Calculated properties

ordered Zr<sub>0.75</sub>Ti<sub>0.25</sub>N in R-3m / r2SCAN meta-GGA / net magnetic moment: 0.0 μB per atom
FeRhAl<sub>2</sub> in P-3m1 / r2SCAN meta-GGA (remark: the magnetic order is undecided) / net magnetic moment: 0.7 μB per atom
ScTi<sub>3</sub>O<sub>6</sub> in P1 / r2SCAN+U / net magnetic moment: 0.0 μB per atom
BiCu3O4 in P21/m / r2SCAN+rVV10 / net magnetic moment: 0.0 μB per atom